Relaxed structures from a DFT study of the aqueous half-reaction [TiOCl2(H2O)3] + e⁻ ⇌ [TiCl2(OH)2(H2O)2]⁻

They can include metastable forms and fragments. Learned potentials proposed many of the starting structures.

A dissolved species (2 Cl, 4 H, 3 O and 1 Ti atoms, charge -1, doublet), relaxed in B3LYP-D4 in a continuum of water:
10
pbc="F F F"
Ti 0.153 -0.561 0.176
Cl 1.304 -1.208 -1.845
Cl 0.07 -2.801 1.168
O 0.154 1.457 -0.731
O -1.743 -0.457 0.055
O 1.232 0.167 1.552
H 0.173 1.489 -1.702
H -0.552 2.067 -0.46
H -2.244 -1.263 0.253
H 1.453 1.11 1.534

A dissolved species (2 Cl, 6 H, 4 O and 1 Ti atoms, charge -1, doublet), relaxed in B3LYP-D4 in a continuum of water:
13
pbc="F F F"
Ti 0.5 0.041 -0.379
Cl 1.476 1.396 1.497
Cl -1.159 -1.078 -1.873
O -0.089 -1.462 1.287
O 1.988 -1.055 -0.724
O -1.448 1.002 0.467
O 0.715 1.498 -1.649
H -0.062 -1.059 2.171
H -0.981 -1.835 1.202
H 2.179 -1.84 -0.19
H -1.261 1.851 0.899
H -2.112 1.192 -0.217
H 0.254 1.35 -2.49

A dissolved species (2 Cl, 2 H, 2 O and 1 Ti atoms, charge -1, doublet), relaxed in B3LYP-D4 in a continuum of water:
7
pbc="F F F"
Ti 0.004 0.02 -0.009
Cl -1.509 1.838 0.192
Cl 1.873 0.925 -1.158
O -0.781 -1.294 -1.081
O 0.55 -0.489 1.703
H -1.092 -1.125 -1.985
H 0.955 0.125 2.337

A dissolved species (2 Cl, 6 H, 4 O and 1 Ti atoms, charge -1, doublet), relaxed in B3LYP-D4 in a continuum of water:
13
pbc="F F F"
Ti -0.511 -0.427 0.146
Cl -2.119 -0.244 1.996
Cl -1.662 -2.27 -0.999
O 1.062 -0.316 -1.596
O -1.222 1.054 -0.882
O 0.766 1.357 1.105
O 0.849 -1.463 1.002
H 0.912 1.239 2.057
H 0.658 0.032 -2.407
H 1.765 -1.193 1.15
H -2.165 1.239 -0.761
H 0.255 2.179 1.032
H 1.412 -1.187 -1.842

A dissolved species (2 Cl, 4 H, 3 O and 1 Ti atoms, charge -1, doublet), relaxed in B3LYP-D4 in a continuum of water:
10
pbc="F F F"
Ti -0.451 -0.398 -0.087
Cl -2.435 -1.518 -0.993
Cl 0.864 -2.396 0.232
O 1.353 0.642 0.668
O -0.129 0.531 -1.716
O -1.352 0.272 1.438
H -0.894 0.881 2.036
H -0.663 0.277 -2.483
H 1.515 1.545 0.349
H 2.191 0.164 0.554

A dissolved species (2 Cl, 6 H, 4 O and 1 Ti atoms, charge -1, doublet), relaxed in B3LYP-D4 in a continuum of water:
13
pbc="F F F"
Ti -0.633 0.379 -0.451
Cl -0.848 0.548 -2.9
Cl -2.628 1.739 0.07
O 1.334 -0.934 -0.708
O 0.67 1.769 -0.223
O -0.305 0.076 1.876
O -1.427 -1.358 -0.282
H 0.424 -0.543 2.045
H 1.139 -1.761 -1.177
H -1.15 -2.02 0.367
H 1.451 1.687 0.341
H -0.027 0.904 2.298
H 1.999 -0.487 -1.256

A dissolved species (2 Cl, 4 H, 3 O and 1 Ti atoms, charge -1, doublet), relaxed in B3LYP-D4 in a continuum of water:
10
pbc="F F F"
Ti 0.412 0.639 -0.141
Cl 1.956 2.542 -0.144
Cl -1.284 1.667 -1.518
O -0.968 -1.11 -0.168
O 0.069 0.768 1.722
O 1.626 -0.493 -1.064
H -0.911 -1.734 0.574
H 1.403 -1.43 -1.173
H -0.394 0.043 2.168
H -1.911 -0.892 -0.257

A dissolved species with 12 outer waters (2 Cl, 30 H, 16 O and 1 Ti atoms, charge -1, doublet), relaxed in B3LYP-D4 in a continuum of water:
49
pbc="F F F"
Ti 0.734 -0.407 -0.935
Cl 1.95 0.089 1.287
Cl -0.776 -0.79 -3.052
O -0.509 -1.788 0.212
O 1.905 -1.735 -1.423
O -1.122 0.996 -0.252
O 1.474 1.258 -1.686
H -0.793 -1.543 1.122
H -1.211 -2.328 -0.223
H 1.93 -2.646 -1.043
H -1.119 1.876 -0.704
H -1.972 0.581 -0.541
H 1.095 1.577 -2.523
O -1.083 3.459 -1.463
H -1.729 4.132 -1.205
H -0.218 3.714 -1.04
O -0.402 2.309 -3.91
H -0.663 1.379 -3.764
H -0.722 2.778 -3.108
O -2.126 -3.251 -1.41
H -3.082 -3.11 -1.327
H -1.856 -2.669 -2.148
O 1.355 3.627 -0.368
H 1.48 2.729 -0.778
H 1.183 3.45 0.584
O -1.68 1.72 2.325
H -2.559 2.123 2.387
H -1.553 1.492 1.37
O 2.226 -3.051 2.23
H 1.403 -3.2 2.753
H 2.19 -2.107 1.98
O -0.166 -3.399 3.613
H -0.052 -3.475 4.572
H -0.497 -2.485 3.465
O -3.385 -0.124 -1.331
H -2.824 -0.377 -2.091
H -3.962 0.577 -1.671
O 4.157 1.384 -1.859
H 3.164 1.344 -1.791
H 4.388 2.266 -1.534
O 1.978 -4.232 -0.221
H 1.089 -4.614 -0.278
H 2.039 -3.868 0.7
O 0.864 2.932 2.328
H 1.307 2.076 2.164
H -0.08 2.675 2.412
O -0.713 -0.83 2.793
H 0.189 -0.513 2.577
H -1.246 -0.004 2.807

A dissolved species with 12 outer waters (2 Cl, 30 H, 16 O and 1 Ti atoms, charge -1, doublet), relaxed in B3LYP-D4 in a continuum of water:
49
pbc="F F F"
Ti -0.716 0.031 0.312
Cl 0.776 1.02 2.028
Cl -2.506 -0.779 -1.384
O -1.463 -1.518 1.774
O 0.535 -1.244 -0.291
O -2.463 1.215 1.439
O -0.503 1.625 -0.814
H -0.803 -2.205 2.054
H -1.86 -1.158 2.6
H 1.451 -1.332 0.043
H -2.266 2.177 1.6
H -3.336 1.19 0.975
H -1.162 1.71 -1.521
O 2.439 -1.626 2.732
H 1.924 -0.794 2.659
H 2.86 -1.697 1.844
O -1.915 3.817 1.943
H -1.226 4.03 1.261
H -2.672 4.383 1.725
O 3.849 1.086 -0.52
H 4.671 1.249 -1.005
H 3.121 1.271 -1.172
O 3.379 -1.533 0.16
H 3.61 -0.608 -0.1
H 3.444 -2.067 -0.666
O 1.306 -1.217 -2.869
H 0.517 -1.269 -3.455
H 0.935 -1.25 -1.945
O 0.353 -3.364 2.57
H 0.543 -3.978 1.845
H 1.162 -2.79 2.638
O 1.809 1.469 -2.269
H 0.99 1.578 -1.72
H 1.711 0.557 -2.625
O -2.643 -0.098 3.825
H -2.703 0.504 3.043
H -3.556 -0.356 4.018
O 3.409 -2.851 -2.303
H 2.621 -2.355 -2.637
H 3.127 -3.777 -2.263
O 0.027 4.079 0.062
H -0.186 4.676 -0.67
H -0.142 3.158 -0.294
O -1.125 -1.227 -4.23
H -1.622 -1.038 -3.404
H -1.233 -0.428 -4.768
O -4.761 0.966 -0.03
H -4.275 0.338 -0.606
H -5.434 0.427 0.413
